Relaxed structures from a DFT study of an ordered monolayer of the phosphonic acid C12H24F3O3P (R-PO(OH)2 → RPO3H* + H*, R = 12,12,12-trifluorododecyl, H* on a surface anion) on bare anatase TiO2(101)

They can include metastable forms, forms that only their symmetry keeps from distorting, and reference structures, such as a clean host or a free molecule. Many lattices were held, and may come from another functional. Learned potentials proposed many of the starting structures, and made any amorphous part.

A slab (24 C, 6 F, 48 H, 54 O, 2 P and 24 Ti atoms), relaxed in rev-vdW-DF2 with the first 18 atoms held:
158
Lattice="-9.4376 5.1237 0 -1.8875 -5.1237 0 0 0 48" pbc="T T F"
O -1.889 -3.598 1
O -7.552 1.525 1
O -3.777 1.525 1
O -7.552 -1.496 1.66
O -3.777 -1.496 1.66
O -9.44 3.627 1.66
Ti -5.664 -2.004 1.879
Ti -1.889 -2.004 1.879
Ti -7.551 3.12 1.879
Ti -1.89 -4.779 2.408
O -9.439 -0.04 2.402
O -5.664 -0.04 2.402
O -1.889 -0.04 2.402
Ti -7.552 0.345 2.408
Ti -3.777 0.345 2.408
O -5.664 -2.953 3.378
O -1.889 -2.953 3.378
O -7.552 2.171 3.378
O -7.551 -0.089 4.481
O -3.775 -0.09 4.478
O -9.437 5.032 4.49
Ti -1.882 -3.486 5.328
Ti -7.557 1.658 5.316
Ti -3.777 1.657 5.312
O -3.775 -3.055 5.393
O -9.439 2.072 5.397
O -5.664 2.07 5.396
O -5.664 -1.558 5.979
O -1.887 -1.558 5.992
O -7.552 3.564 5.991
Ti -7.552 -1.191 6.072
Ti -3.771 -1.2 6.066
Ti -9.443 3.933 6.102
O -1.885 -4.491 6.901
O -7.563 0.639 6.884
O -3.773 0.635 6.882
O -7.546 -1.557 8.042
O -3.779 -1.571 8.037
O -9.437 3.553 8.064
Ti -1.88 -4.917 8.846
Ti -7.566 0.267 8.803
Ti -3.78 0.257 8.787
O -1.891 0.632 8.932
O -5.665 0.662 8.91
O -9.442 0.622 8.968
O -1.884 -3.011 9.534
O -7.563 2.125 9.538
O -5.659 -3.019 9.58
Ti -3.762 -2.647 9.647
Ti -9.45 2.494 9.735
Ti -5.664 2.498 9.65
O -7.532 -0.774 10.407
O -3.802 -0.802 10.383
O -9.471 4.316 10.452
O -3.662 -2.949 11.62
O -5.743 2.176 11.584
O -9.462 2.132 11.668
Ti -7.62 -1.059 12.306
Ti -3.797 -1.069 12.263
O -9.472 -0.686 12.439
Ti -9.437 3.956 12.443
O -5.68 -0.747 12.464
O -1.887 -0.732 12.51
O -3.783 0.814 12.785
Ti -3.778 -4.01 13.217
O -7.544 0.701 13.205
Ti -5.652 1.119 13.165
O -1.922 -4.401 13.309
Ti -9.457 1.176 13.403
O -5.732 2.923 13.893
O -3.844 -2.14 13.961
O -9.395 2.922 14.022
H -4.446 -1.955 14.716
H -7.79 -1.877 14.861
O -5.114 0.603 15.073
O -2.502 0.639 15.088
O -9.37 0.446 15.215
H -8.988 3.356 15.532
P -3.815 0.9 15.844
O -5.649 -2.674 16.251
O -7.979 -1.435 16.252
H -6.537 -2.202 16.36
P -9.228 -0.561 16.368
O -8.656 3.677 16.44
H -4.155 -1.09 17.058
H -1.695 -0.491 17.337
C -3.818 -0.081 17.35
C -9.213 0.323 17.934
H -8.437 1.105 17.859
H -4.606 0.335 18.006
H -10.186 0.841 18.005
C -2.463 -0.167 18.062
H -2.153 0.833 18.424
H -6.998 -1.246 18.513
H -2.951 -2.107 18.875
H -9.904 3.333 18.978
H -7.63 3.561 18.965
C -8.98 -0.613 19.133
C -2.504 -1.157 19.231
C -7.512 -0.923 19.434
C -1.118 -1.449 19.803
H -6.999 0.001 19.772
H -5.4 -2.707 19.998
H -3.177 -0.782 20.027
H -9.443 -0.168 20.03
H -6.01 2.2 20.133
H -0.666 -0.51 20.18
H -1.603 -3.421 20.55
C -7.388 -2.01 20.501
H -8.532 1.95 20.577
C -1.118 -2.495 20.92
C -5.957 -2.367 20.893
H -5.432 -1.459 21.251
H -7.947 -1.702 21.406
C -9.153 2.296 21.426
H -2.021 0.962 21.538
H -4.535 0.77 21.613
H -1.745 -2.145 21.763
H -8.665 3.221 21.791
C -4.014 1.679 21.976
H -7.111 0.541 22.141
H -9.626 0.32 22.18
C -2.599 1.316 22.415
C -9.124 1.243 22.533
H -3.972 -2.894 22.771
H -4.591 2.022 22.858
C -7.709 0.899 23.001
H -0.549 -0.433 23.123
H -3.042 -0.671 23.16
H -9.726 1.593 23.394
H -7.203 1.82 23.352
C -2.558 0.259 23.518
H -8.15 -1.08 23.759
H -5.659 -0.872 23.827
C -1.136 -0.049 23.98
C -7.682 -0.141 24.119
H -2.532 -4.23 24.29
H -3.156 0.603 24.381
C -6.276 -0.441 24.635
H -8.565 3.249 24.59
H -1.62 -1.967 24.871
H -5.789 0.504 24.936
H -8.306 0.212 24.958
C -1.066 -1.049 25.134
F -4.144 -2.32 25.404
C -9.052 3.724 25.458
H -6.786 -2.351 25.571
H -10.364 -0.494 25.704
C -6.305 -1.392 25.832
H -1.562 -0.628 26.025
C -4.934 -1.716 26.361
F -9.652 1.648 26.499
C -8.886 2.787 26.623
H -6.88 -0.957 26.666
F -7.582 2.356 26.74
F -4.253 -0.597 26.766
F -4.975 -2.569 27.421
F -9.223 3.356 27.811

A slab (24 C, 6 F, 48 H, 54 O, 2 P and 24 Ti atoms), relaxed in rev-vdW-DF2 with the first 18 atoms held:
158
Lattice="-5.6626 -5.1237 0 5.6626 -5.1237 0 0 0 48" pbc="T T F"
O -0.002 -8.722 1
O -1.889 -3.598 1
O 1.886 -3.598 1
O -1.889 -6.62 1.66
O 1.886 -6.62 1.66
O -0.002 -1.496 1.66
Ti -0.001 -7.128 1.879
Ti -1.889 -2.004 1.879
Ti 1.886 -2.004 1.879
Ti -0.002 -9.903 2.408
O -3.777 -5.164 2.402
O -0.002 -5.164 2.402
O 3.773 -5.164 2.402
Ti -1.89 -4.779 2.408
Ti 1.885 -4.779 2.408
O -0.001 -8.077 3.378
O -1.889 -2.953 3.378
O 1.886 -2.953 3.378
O -1.89 -5.21 4.48
O 1.887 -5.208 4.483
O 0.002 -0.087 4.479
Ti -0.001 -8.586 5.318
Ti -1.888 -3.46 5.32
Ti 1.888 -3.473 5.326
O -1.887 -8.168 5.39
O 1.886 -8.172 5.397
O 0 -3.046 5.388
O -3.774 -6.675 5.987
O -0.002 -6.679 5.988
O 3.776 -6.678 5.982
Ti -1.89 -6.306 6.067
Ti 1.887 -6.309 6.085
Ti 0.002 -1.188 6.069
O -0.012 -9.612 6.882
O -1.878 -4.483 6.885
O 1.887 -4.478 6.893
O 1.898 -6.681 8.033
O -1.896 -6.678 8.052
O 0.005 -1.565 8.051
Ti 0.002 -9.995 8.802
Ti -1.889 -4.858 8.811
Ti 1.887 -4.891 8.836
O -3.774 -4.491 8.915
O 0.005 -4.461 8.932
O 3.769 -4.472 8.943
O 0.001 -8.122 9.502
O -1.89 -3 9.541
O 1.891 -3.005 9.605
Ti 1.882 -7.753 9.672
Ti -1.884 -7.74 9.654
Ti 0.004 -2.62 9.674
O -1.87 -5.888 10.423
O 1.857 -5.948 10.4
O -0.006 -0.769 10.415
O 1.86 -8.142 11.597
O -1.773 -8.049 11.618
O -0.059 -2.929 11.64
Ti -1.919 -6.18 12.328
Ti 0.019 -1.064 12.323
Ti 1.868 -6.317 12.371
O 3.765 -5.851 12.416
O -3.775 -5.846 12.408
O -0.008 -5.861 12.521
O 1.882 -4.329 12.8
Ti 3.735 -4.038 13.137
O -0.029 -9.553 13.25
O -1.865 -4.409 13.219
Ti 0.049 -4.005 13.226
Ti -3.759 -3.919 13.346
O 1.906 -7.327 13.943
O -1.968 -7.338 13.967
O -0.05 -2.165 13.968
H -2.376 -7.117 14.832
H 0.021 -1.831 14.906
O -3.746 -4.778 15.13
O 3.26 -4.668 15.065
O 0.639 -4.455 15.093
H -0.988 -9.263 15.893
P 1.964 -4.364 15.872
O -0.156 -8.963 16.37
P -4.645 -4.905 16.372
O 2.214 -2.912 16.433
H 1.404 -2.229 16.517
O 0.437 -1.196 16.502
H 1.43 -6.435 16.892
H -1.996 -5.686 17.164
C 1.83 -5.479 17.275
H 3.848 -6.225 17.36
H -3.35 -3.34 17.463
C -3.64 -4.362 17.758
H 1.05 -5.04 17.927
C 3.158 -5.667 18.016
C -2.389 -5.202 18.077
H 3.637 -4.686 18.193
H -1.593 -4.513 18.413
H -4.293 -4.27 18.643
H -0.92 -7.508 18.725
H -3.369 -6.988 18.847
H -0.815 -2.375 18.995
H 2.309 -7.246 19.244
C -2.62 -6.243 19.175
C 3.021 -6.409 19.349
C -1.328 -6.948 19.589
H -0.569 -6.182 19.847
C -1.296 -1.833 19.833
H -3.052 -5.734 20.06
H 2.581 -5.739 20.114
H -0.612 -0.995 20.071
H 0.29 -9.048 20.45
H 3.455 -3.576 20.522
H 0.387 -3.888 20.581
C -1.504 -7.886 20.784
H -2.125 -3.583 20.794
C -1.411 -2.769 21.033
C -0.184 -8.482 21.275
H 0.518 -7.658 21.517
C -0.074 -3.382 21.453
H -1.981 -7.33 21.617
H 0.628 -2.573 21.737
H -1.852 -2.227 21.894
H -4.165 -5.387 22.171
H 4.651 -5.109 22.248
H 1.639 -5.456 22.282
H -0.864 -5.21 22.303
C -0.331 -9.393 22.493
C -0.21 -4.37 22.611
C -4.658 -4.825 22.99
C 1.126 -4.922 23.107
H -3.977 -3.983 23.227
H -0.822 -8.834 23.31
H 1.793 -4.079 23.379
H -0.73 -3.874 23.451
H -2.954 -6.838 23.907
H 2.837 -6.94 24.036
H 0.335 -6.715 24.034
H 0.203 -1.456 23.977
C -4.792 -5.729 24.215
C 0.979 -5.857 24.308
C -3.444 -6.259 24.712
C 2.324 -6.366 24.829
H -2.774 -5.412 24.941
H -5.294 -5.174 25.031
H 2.976 -5.508 25.069
H 0.445 -5.329 25.121
F -1.557 -8.341 25.593
F -1.454 -3.319 25.73
H 1.452 -2.907 25.737
H 1.563 -8.143 25.85
C 2.062 -2.014 25.955
C 2.162 -7.244 26.072
C -2.29 -7.62 26.517
C -2.188 -2.585 26.643
H 1.552 -1.465 26.764
H 1.64 -6.696 26.875
F -1.479 -6.595 26.923
F -1.382 -1.547 27.026
F 3.201 -3.32 27.592
F -2.353 -3.387 27.735

A slab (12 C, 3 F, 24 H, 35 O, 1 P and 16 Ti atoms), relaxed in rev-vdW-DF2 with the first 12 atoms held:
91
Lattice="1.8875 5.1237 0 -7.5501 0 0 0 0 48" pbc="T T F"
O -3.777 1.525 1
O -0.002 1.525 1
O -5.664 3.627 1.66
O -1.889 3.627 1.66
Ti -3.776 3.12 1.878
Ti -0.001 3.12 1.878
Ti -3.777 0.345 2.408
Ti -0.002 0.345 2.408
O -3.777 5.083 2.402
O -0.002 5.083 2.402
O -3.776 2.171 3.378
O -0.001 2.171 3.378
O -5.667 5.034 4.484
O -1.887 5.037 4.479
Ti 0.001 1.649 5.334
Ti -3.783 1.66 5.311
O -5.665 2.07 5.398
O -1.891 2.076 5.39
O -3.78 3.57 5.975
O -0.001 3.564 6.001
Ti -5.666 3.944 6.082
Ti -1.89 3.926 6.073
O -3.775 0.643 6.884
O -0.009 0.631 6.892
O -1.917 3.559 8.033
O -5.638 3.561 8.06
Ti -3.794 0.265 8.785
Ti 0.006 0.229 8.859
O -1.896 0.635 8.934
O -5.664 0.651 8.935
O 0 2.133 9.489
O -3.781 2.102 9.614
Ti -1.88 2.477 9.647
Ti -5.67 2.523 9.686
O -5.666 4.334 10.448
O -1.908 4.322 10.376
O -5.814 2.147 11.631
O -1.743 2.177 11.61
Ti -1.921 4.094 12.249
Ti -5.678 3.936 12.48
O -3.807 4.365 12.454
O -0.001 4.41 12.498
O -3.787 0.83 12.78
Ti -5.703 1.142 13.248
Ti -1.91 1.127 13.192
O -0.016 0.682 13.36
O -1.947 3.003 13.926
O -5.603 2.86 14.009
H -2.532 3.27 14.667
O -5.057 0.365 15.047
O -2.475 0.694 15.073
H -4.706 2.799 15.46
P -3.815 0.866 15.813
O -4.047 2.421 16.133
H -1.196 3.272 16.329
H 0.136 4.124 17.093
C -0.92 3.835 17.237
H -0.479 1.112 17.392
C -1.779 5.106 17.369
H -2.808 4.856 17.68
H -3.247 0.67 18.122
H -6.699 1.922 18.227
C -0.217 1.643 18.328
C -1.061 2.914 18.447
H -2.128 2.641 18.565
H -5.378 4.013 18.556
H -0.784 3.458 19.371
C -0.393 0.712 19.528
C -5.189 4.578 19.49
H -4.122 4.874 19.455
H -1.458 0.415 19.607
H -4.771 1.819 19.789
H -0.174 1.27 20.457
H -3.482 2.695 20.626
C -4.549 2.413 20.697
H 1.069 3.381 20.749
C -5.415 3.672 20.7
H -2.198 4.8 21.06
H -5.225 4.248 21.626
H -2.811 0.594 21.887
C -4.757 1.542 21.937
C -3.871 0.295 21.95
H -5.821 1.246 22.007
F -1.322 2.596 22.217
H -4.553 2.143 22.845
C -2.207 4.586 23.214
C -1.276 3.409 23.328
H -3.236 4.192 23.251
F 0.033 3.783 23.472
H -3.942 0.074 24.119
F -1.581 2.612 24.399

A slab (12 C, 3 F, 24 H, 35 O, 1 P and 16 Ti atoms), relaxed in rev-vdW-DF2 with the first 12 atoms held:
91
Lattice="1.8875 5.1237 0 -7.5501 0 0 0 0 48" pbc="T T F"
O -3.777 1.525 1
O -0.002 1.525 1
O -5.664 3.627 1.66
O -1.889 3.627 1.66
Ti -3.776 3.12 1.878
Ti -0.001 3.12 1.878
Ti -3.777 0.345 2.408
Ti -0.002 0.345 2.408
O -3.777 5.083 2.402
O -0.002 5.083 2.402
O -3.776 2.171 3.378
O -0.001 2.171 3.378
O -5.662 5.038 4.48
O -1.893 5.035 4.486
Ti -3.778 1.656 5.321
Ti -0.003 1.653 5.321
O -5.664 2.075 5.393
O -1.891 2.073 5.397
O -3.776 3.566 5.998
O -0.005 3.57 5.978
Ti -5.666 3.934 6.08
Ti -1.889 3.935 6.082
O -3.777 0.636 6.89
O -0.004 0.642 6.889
O -5.687 3.558 8.031
O -1.87 3.567 8.067
Ti -0.007 0.244 8.82
Ti -3.775 0.256 8.812
O -5.667 0.632 8.931
O -1.89 0.662 8.938
O -3.775 2.136 9.51
O -0.008 2.104 9.601
Ti -5.668 2.494 9.66
Ti -1.893 2.502 9.694
O -5.693 4.315 10.388
O -1.862 4.358 10.441
O -5.568 2.151 11.587
O -1.994 2.191 11.664
Ti -5.623 4.005 12.333
Ti -1.929 4.057 12.342
O -3.767 4.434 12.429
O -0.006 4.397 12.49
O 0.006 0.824 12.838
Ti -1.831 1.07 13.235
O -3.785 0.667 13.349
Ti -5.664 1.224 13.274
O -5.603 2.97 13.918
O -1.945 2.921 13.993
H -1.853 3.224 14.914
O -1.312 0.527 15.099
O -6.263 0.655 15.114
H -5.539 3.344 15.478
P 0.003 0.297 15.883
O -5.574 3.904 16.337
H -0.452 3.128 16.367
H -1.922 2.337 17.01
C -0.864 2.571 17.229
H -3.168 0.178 17.41
C -0.083 1.259 17.404
H -6.594 1.468 17.709
H -0.544 0.63 18.184
H -2.66 4.501 18.171
C -1.593 4.758 18.324
C -0.776 3.471 18.46
H -3.974 2.382 18.576
H 0.287 3.72 18.64
H -5.257 1.531 19.442
H -1.116 2.913 19.354
C -3.339 0.541 19.547
C -4.188 1.811 19.501
H -2.274 0.821 19.672
H -4.613 4.558 19.814
H -1.712 5.092 20.456
H -5.904 3.685 20.65
C -3.973 2.704 20.724
C -4.836 3.965 20.723
H -2.907 2.99 20.789
H 0.344 1.566 21.079
H -4.177 2.119 21.643
H -0.916 0.65 21.929
H -5.453 0.012 22.029
C 0.144 0.954 21.977
C -4.628 4.835 21.963
F -0.532 3.771 22.218
H -4.827 4.234 22.871
C 0.377 1.8 23.231
H -6.144 2.197 23.252
C -0.557 2.974 23.342
F -1.861 2.595 23.511
H 0.237 1.196 24.143
F -0.241 3.789 24.396

A slab (12 C, 3 F, 24 H, 35 O, 1 P and 16 Ti atoms), relaxed in rev-vdW-DF2 with the first 12 atoms held:
91
Lattice="1.8875 5.1237 0 -7.5501 0 0 0 0 48" pbc="T T F"
O -3.777 1.525 1
O -0.002 1.525 1
O -5.664 3.627 1.66
O -1.889 3.627 1.66
Ti -3.776 3.12 1.878
Ti -0.001 3.12 1.878
Ti -3.777 0.345 2.408
Ti -0.002 0.345 2.408
O -3.777 5.083 2.402
O -0.002 5.083 2.402
O -3.776 2.171 3.378
O -0.001 2.171 3.378
O -5.667 5.034 4.487
O -1.888 5.037 4.482
Ti -3.779 1.651 5.321
Ti -0.004 1.657 5.318
O -5.667 2.073 5.397
O -1.89 2.075 5.391
O -3.78 3.569 5.981
O -0.001 3.565 5.998
Ti -5.664 3.934 6.082
Ti -1.892 3.932 6.082
O -3.779 0.642 6.891
O -0.004 0.637 6.89
O -1.909 3.558 8.033
O -5.645 3.568 8.069
Ti -3.782 0.243 8.819
Ti 0.002 0.261 8.809
O -1.892 0.631 8.935
O -5.665 0.666 8.934
O 0.001 2.137 9.511
O -3.783 2.103 9.603
Ti -5.666 2.506 9.692
Ti -1.893 2.491 9.664
O -1.93 4.314 10.391
O -5.628 4.364 10.439
O -1.793 2.149 11.588
O -5.765 2.202 11.667
Ti -1.852 3.999 12.329
Ti -5.7 4.074 12.336
O 0.003 4.43 12.425
O -3.779 4.408 12.504
O -3.77 0.822 12.839
Ti -5.6 1.091 13.238
O -0.009 0.677 13.341
Ti -1.892 1.211 13.278
O -1.856 2.955 13.917
O -5.722 2.947 13.992
H -5.57 3.249 14.904
O -5.076 0.637 15.115
O -2.475 0.588 15.11
H -1.875 3.345 15.419
P -3.776 0.296 15.885
O -1.915 3.888 16.295
H -3.161 2.115 17.25
C -3.75 1.2 17.439
H -5.634 2.275 17.37
H -4.5 5.052 17.407
C -5.113 1.565 18.04
H -3.164 0.579 18.135
C -6.05 0.396 18.35
H 0.731 4.507 18.501
H -0.219 1.682 18.637
H -3.611 4.737 18.907
H -4.915 2.122 18.974
C 0.289 0.852 19.166
C 1.163 4.868 19.455
H -1.428 3.901 19.651
H -5.864 3.997 19.894
H -2.324 1.099 19.999
H -6.907 1.275 20.128
C -1.845 0.184 20.399
C -1.021 4.232 20.627
H -3.641 3.277 20.817
H -4.55 0.448 21.072
H -0.551 3.335 21.072
H -1.41 0.481 21.372
C -2.167 4.692 21.529
C -3.206 3.599 21.784
H -5.91 2.803 21.881
H -2.702 2.709 22.204
H -4.789 4.972 22.364
H -1.752 5.033 22.496
C -4.328 4.037 22.729
C -5.405 2.957 22.85
H -4.962 1.992 23.147
H -3.908 4.257 23.726
F 0.504 4.5 23.673
F 0.048 2.352 23.8
C 1.073 3.265 23.864
F -6.005 3.245 25.142
